{"compound": "orthorhombic MgSnN2", "system": "N-on-Sn antisite (N_Sn)", "method": "r2SCAN with HSE06 band edges", "(+2/+1) thermodynamic transition level above the valence band edge [eV]": 1.19, "(+2/+1) thermodynamic transition level below the conduction band edge [eV]": 1.08}